Simulation summary

crystal; system; method; remark; reaction energy at infinite separation of the adsorbed species [eV]
surface reaction CCCHO* + O* ⟶ CCCO* + OH* on the Ru(10-15) slab; -; r²SCAN+rVV10//rev-vdW-DF2; not checked against measurements; 0.34
MoI2* → MoI* + I* on Mo(110) precovered with 6.2 O/nm²; lateral cell area: 1.12 nm²; optB88-vdW//rev-vdW-DF2; "this method puts whole depositions too far uphill; the layer rearranges into a higher form than its reference, and a lower one may exist"; 0.33